Simulation summary

| Crystal | Method | E(triplet) − E(singlet) [kJ/mol] |
|---|---|---|
| gaseous PtCp(OH)3 | r2SCAN-D4//ωB97X-D3(BJ) | 2.7 |
| gaseous Ru(SiCl3)Cl3 | PBE0-D3(BJ)//ωB97X-D3(BJ) | 3.8 |